Computed values

## rhombohedral B<sub>2</sub>AsSb in R3m, neutral V<sub>B</sub> (next to 3 As and 1 Sb), calculated in a cell of 28 atoms
DFT-LDA results
computed largest energy gap near the Fermi level: 0.722 eV
computed HOMO-LUMO energy gap ΔE<sub>HL</sub>: 0.000 eV

## Ti5MoN6 in C2/m, (100) surface, 4.5 Å film
DFT (r2SCAN) results
surface formation energy: 2.97 J/m²

## rhombohedral Si<sub>2</sub>GeSn in R3m, (11-20) surface plane, slab thickness 6.1 Å, H-passivated
DFT (PBEsol) results
slab thickness between the outermost non-H nuclei: 4.209 angstrom
smallest separation between two non-hydrogen atoms: 2.343 angstrom

## tetragonal HfZrO<sub>4</sub> in I-4m2, (100) surface plane, t<sub>film</sub> = 8.0 Å
HSE06@PBE results
ionization potential: 7.95 eV

## TaC, thin film exposing the (110) face, about 8 Å thick, with zirconium in place of the outermost tantalum
DFT (PBEsol) results
electron work function: 2.86 eV

## rhombohedral AlInO<sub>3</sub> in R32, neutral Al<sub>In</sub>, 40 atoms per supercell, pure elements as reference
DFT (PBEsol) results
ΔE<sub>f</sub>: -3.44 eV

## Sn2SiGeO8 in Pm
DFT (PBE) results
remark: doubtful
mean electronic dielectric constant ε<sub>∞</sub>: 4.456

## tetragonal LaCoSi in P4/nmm, (100) surface plane, t<sub>film</sub> = 10.0 Å
DFT (PBEsol) results
electronic density of states near the Fermi level (within about 0.2 eV): 0.563 states/eV per atom

## orthorhombic SrPbCuO<sub>3</sub> in Imm2
DFT (PBEsol) results
electronic density of states near the Fermi level (within about 0.2 eV): 0.126 states/eV per atom

## zincblende InSb in F-43m, (110) surface plane, t<sub>film</sub> = 4.7 Å
hybrid DFT (HSE06) results
E<sub>vac</sub> − E<sub>CBM</sub>: 3.53 eV
measured: electron affinity 4.59 eV (single crystal, (110) face, photoelectric threshold minus gap)

## monoclinic In<sub>2</sub>Ga<sub>2</sub>MgCdO<sub>8</sub> in Cm
DFT-LDA results
conduction-band effective mass: 0.21 mₑ

## trigonal Ga<sub>2</sub>AlP<sub>2</sub>As in P3m1, (11-20) surface plane, t<sub>film</sub> = 5.9 Å
RPBE results
ionization potential: 5.22 eV

## hexagonal Pd<sub>2</sub>SeTe in P-6m2, (11-20) surface plane, t<sub>film</sub> = 6.1 Å
DFT (PBE) results
electronic density of states near the Fermi level (within about 0.2 eV): 0.500 states/eV per atom

## trigonal In<sub>2</sub>SeS in P-3m1, free-standing 2D crystal, layer count 2
PBE0 results
E<sub>vac</sub> − E<sub>CBM</sub>: 4.20 eV

## tetragonal Cs<sub>2</sub>AgSbI<sub>6</sub> in P4/mmm
DFT (PBEsol) results
V/N: 41.9 Å³ per atom

## NbWMo2S8 in Pmm2
rev-vdW-DF2 results
remark: doubtful
electronic density of states near the Fermi level (within about 0.4 eV): 0.245 states/eV per atom

## RuNiGe4 in R-3m, neutral Ni vacancy, 24-atom cell
vdW-DF-C09 results
electronic density of states near the Fermi level (within about 0.4 eV): 0.443 states/eV per atom

## orthorhombic GeSi<sub>3</sub> in Amm2, at a (11-20) biaxial strain of +0.75%
DFT (PBEsol) results
lattice parameter a: 12.88 angstrom
unit-cell edge length b: 3.858 angstrom
c-axis lattice parameter: 6.756 angstrom

## Pb4Al2TaNbO12 in I4/mmm, neutral Al interstitial, 40-atom cell
DFT (PBE) results
largest host-atom relaxation distance: 0.647 angstrom

## orthorhombic MgZn<sub>4</sub>O<sub>5</sub> in Imm2
DFT (PBE) results
remark: doubtful: it includes the strain energy of another functional's geometry
formation enthalpy: -1.65 eV per atom

## rhombohedral BeZn<sub>3</sub>S<sub>3</sub>Se in R3m
DFT-LDA results
harmonic mean of the directional hole effective masses: 0.376 mₑ

## orthorhombic WCrSi<sub>4</sub> in Cmmm, (100) surface plane, t<sub>film</sub> = 9.0 Å
DFT (PBE) results
remark: doubtful
electron work function: 4.32 eV

## trigonal Sn<sub>2</sub>GeSi in P3m1, P<sub>Si</sub> (next to 1 Ge and 3 Sn), 1 of 8 replaced
DFT (r2SCAN) results
electronic density of states near the Fermi level (within about 0.4 eV): 0.160 states/eV per atom

## triclinic Hf<sub>4</sub>As<sub>2</sub>O<sub>4</sub>BrCl in P1
DFT (PBE) results
V/N: 16.5 Å³ per atom